{"formula": "RuBe2H6", "sg": "R-3, no. 148", "xc": "r²SCAN", "bulk modulus B [GPa]": 42}
{"formula": "Sc4TeS4", "sg": "I4/m, no. 87", "xc": "r²SCAN", "ρ [g/cm³]": 3.81, "energy relative to the most stable decomposition products [meV/atom]": 47, "E_coh [eV per atom]": 5.38, "DOS(EF) [per eV per atom]": 0.34}